DFT results

## a-GaZnO (Ga:Zn = 5:1), 102 O atoms, quenched structure 6, no defects
r2SCAN results
remark: such values missed their lab check; a learned potential made the glass
absolute oxygen-17 quadrupolar coupling C_Q averaged over all oxygen atoms: 5.13 MHz
average absolute nuclear quadrupole coupling constant (C_Q) of ¹⁷O for the 93 sites with 3-fold metal coordination: 5.27 MHz
average absolute nuclear quadrupole coupling constant (C_Q) of ¹⁷O for the 8 sites with 4-fold metal coordination: 3.31 MHz

## monoclinic zirconia, Mo_Zr, charge -1, spin 3/2, about C1 symmetry, nucleus: Mo with 6 O at 2.03 to 2.25 Å, part of the defect and with the most spin
DD-PBE0 on HSE06 geometries results
Voronoi spin population of the atom: 2.420 electrons

## a-InZnO (In:Zn = 1:1), Zn atom (bonded to 5 O; to 4 O without the defect; 2.51 Å from the defect) at interstitial H (charge -1; as a hydroxyl; nearest metals Zn at 2.5 Å, Zn at 2.7 Å, In at 2.8 Å, In at 2.8 Å and In at 3.0 Å)
r2SCAN results
remark: not checked against measurements; a learned potential made the glass; it may ionize in a larger cell; metals trap two of the electrons, and in HSE06 such forms are almost never as stable as charge +1; without the cell's charged background, about 0.2 eV higher per unit of positive charge; with the core hole its sign may differ
initial-state Zn 1s core-level binding energy shift relative to the Zn average in the defect-free film: -0.02 eV
initial-state Zn 1s core-level binding energy shift relative to the same atom in the defect-free structure: -0.42 eV

## amorphous Al₂O₃ film on amorphous InGaZn₄O₇, O atom (bonded to 2 Al at 1.85 to 1.98 Å and 2 Zn at 2.03 to 2.05 Å; 2.2 Å from the defect's centre; 0.3 Å into the amorphous Al2O3 from the interface) at an O vacancy (charge +2; 0.1 Å into the amorphous Al2O3 from the interface) in a stack
PBEsol ΔSCF on HSE06 geometries results
remark: atoms' shifts narrowly missed their lab check; one small model of the interface; includes a wider rearrangement of the stack
ΔEB(O 1s) referenced to the average line position inside the a-Al₂O₃ layer without the defect: 0.31 eV
initial-state (IS) core-level shift ΔEIS of O 1s, with the mean binding energy inside the defect-free amorphous Al₂O₃ taken as zero: 1.06 eV
final-state shift ΔEFS(O 1s) vs. the mean line inside a-Al₂O₃ without the defect: -0.75 eV

## rutile SnO₂(110) bearing terminal and bridging OH at 4.7 and 4.7 nm⁻² respectively, surface O atom (bonded to 2 Sn, and to Ga of the adsorbate; 0.7 Å below the adsorbate-free surface's top heavy atom; one of 2 alike) beside the adsorbed product of the step O-H* + O-GaEt2* → (O)2GaEt* + C2H6 (earlier: GaEt3 binds at O-H and loses Et as C2H6), coverage = 0.78/nm2
HSE06 ΔSCF on r²SCAN+rVV10 geometries results
remark: its lab check passed, but had no case like this; the product may have lower forms
O 1s binding energy (referenced to the vacuum level of the adsorbate-free surface, calibrated to one measured line): 535.35 eV
XPS chemical shift of O 1s from the substrate component: -0.68 eV

## Ga dangling bond with three N back-bonds and added SH near the SiO₂ interface on the polar faces of Al₀.₂₅Ga₀.₇₅N, 0.6 Å inside Al₀.₂₅Ga₀.₇₅N from interface 1, where its (0001) metal face meets SiO₂
r2SCAN results
remark: one site in one model; a lower structure may be missing; the passivant also bonds to other atoms; the passivant doesn't stay bonded at the defect; the defect moves or rebonds away from this site; its depth differs with its charge; the same calculation in HSE06 missed its lab check
ε(+2/+1) − E_VBM, Al₀.₂₅Ga₀.₇₅N: 0.41 eV

## amorphous In-Ga oxide (In:Ga = 1:2), O atom (bonded to 2 In and 1 Ga; 3.76 Å from the defect) at interstitial H (charge +1; as a hydroxyl; nearest metals Ga at 2.4 Å, In at 2.8 Å, Ga at 2.8 Å, In at 3.0 Å and Ga at 3.1 Å)
LAK on r²SCAN geometries results
remark: such values missed their lab check; a learned potential made the glass
C_Q(¹⁷O): 4.93 MHz

## amorphous 1:1:4 indium-gallium-zinc oxide, O atom (bonded to 4 Zn at 1.92 to 2.13 Å), quenched structure 5, no defects
r2SCAN results
remark: such values missed their lab check; a learned potential made the glass
C_Q(¹⁷O): 2.23 MHz
EFG asymmetry parameter η: 0.85